| compound | symmetry | system | method | remark | E_f [eV per atom] |
|---|---|---|---|---|---|
| NiPt₅GeSi₅ | Pm, No. 6 | - | SevenNet-0 (machine-learned potential) | - | -0.52 |
| Tl₂Te₅ | I4/m, No. 87 | - | PBEsol | - | -0.02 |
| K₃Ag | Pm3̄m, No. 221 | - | RPBE | - | 0.07 |
| Ti₃PdSi₄ | Pm, No. 6 | - | optB88-vdW | - | -0.47 |
| NbWS₄ | Cm, No. 8 | - | PBE | doubtful: it includes the strain energy of another functional's geometry | -0.95 |
| AlIn2Ga3P6 | Cm | - | PBEsol | - | -0.21 |
| ordered Hf₀.₇₅Zr₀.₂₅Se₂ | P2/m, No. 10 | - | PET-OMAD-S+D3(BJ) (machine-learned potential) | - | -1.31 |
| HgZn₃S₂Te₂ | Cm, No. 8 | - | PBEsol | - | -0.40 |
| Hf₂Pt₂SeS₇ | - | sheet | PET-MAD-S 1.6+D3(BJ) (machine-learned potential) | - | -1.09 |
| TiP-type ZrAs | P6₃/mmc, No. 194 | - | LDA | doubtful: it includes the strain energy of another functional's geometry | -1.28 |
| ordered Sn₀.₅Ge₀.₅ | R3̄m, No. 166 | - | r2SCAN | doubtful: it includes the strain energy of another functional's geometry | 0.14 |
| ordered Ta₀.₅Nb₀.₅N | Imm2, No. 44 | - | PBEsol | doubtful: it includes the strain energy of another functional's geometry | -1.33 |